Calculated properties

Crystal & Space group & System & Functional & Local magnetic moment on Co [Bohr magnetons] \\
\hline
hexagonal ruthenium & P6$_3$/mmc & Co impurity on the (0001) surface, unreconstructed stepped (01-19) slab, B-type steps (close-packed, triangular microfacet) alternating with A-type, terraces 10.5 Å wide on average, Co impurity on an outermost-layer Ru site at the centre of the terrace, 8.1 Å of step per impurity & LDA on rescaled PBEsol geometries & 0.6 \\